Computed values

MgMoO₄·H₂O (P1̄) | r2SCAN | net magnetization 0.0 μ_B/atom
BaAcPdAg (Amm2) | r2SCAN | ΔEf -0.5 eV per atom
Mn₃RuOs (Imm2) | r2SCAN | ΔEf -0.1 eV per atom
LiSr2Pd2 (Immm) | r2SCAN | ΔEf -0.5 eV per atom
Ag2SnTeI2 (R3m) | r2SCAN | net magnetization 0.0 μ_B/atom
CaPt₃As (P4/nmm) | linear response in r²SCAN | λ 0.93
MgTiNi₂Sb₂ (I4̄2d) | r²SCAN+rVV10 | net magnetization 0.0 μ_B/atom
Tl₂Mo₂O₇ (P1̄) | r²SCAN+rVV10 | volume 16 Å^3/atom
Mg₂AgGa (Fm3̄m) | r2SCAN | bandwidth of hyperbolic dispersion 0.00 eV | C* 6 | L* value 92 | CIE a* 1 | CIELAB yellow-blue coordinate b* 6 | lowest plasma energy ħω_p over all polarisations 7.68 eV
GaRhO₃ (R3m) | r2SCAN | clamped-ion permittivity ε∞ computed with the r2SCAN functional 6.29
Mg₂Ir₅ZnB₂ (P4/mbm) | r2SCAN | net magnetization 0.0 μ_B/atom
beta-Cu2HgI4 (I-42m) | r²SCAN+rVV10 | average electron effective mass 0.27 m_e
CoVO4 (R-3) | r²SCAN+U | calculated smallest valence-to-conduction band separation at the same k-point 1.95 eV
Ba₅Ca₃Nb₉O₂₇ (R3) | r2SCAN | ΔEf -3.1 eV per atom
SrEr₂Mg₅ (P4/mmm) | r2SCAN | volume 28 Å^3/atom
TlTaBr₅Cl₃ (P1) | HSE06 | calculated smallest valence-to-conduction band separation at the same k-point 2.85 eV | calculated Eg (with SOC) 2.71 eV